Formula  Space group  Theory  Remark  Li4Sr3Ge2N6–Li4Sr3Sn2N6 mixing energy (C2/m endmembers as reference) [meV/atom]
Li4Sr3SnGeN6  Cm  HSE06  doubtful: the cell and its end members may not have kept one structure  5.023